Computed values

Formula  Space group  experiment  Method  Remark  Result
lithium fluoride  P63/mmc, #194  LiF (phase not stated): density = 2.64 g/cm³ (single crystal, 4 K); LiF (rock salt, Fm-3m): band gap = 13.7 eV (mostly low-temperature values)  HSE  -  calculated least direct gap 9.90 eV; density 2.28 g/cm³
TmBi2O4I  P4/mmm  -  GGA-PBE  4f levels left out  calculated least direct gap 1.84 eV